First-principles data

triclinic Li2MnNpO6 (space group P1) / r2SCAN+U / formation energy per atom: -2.33 eV per atom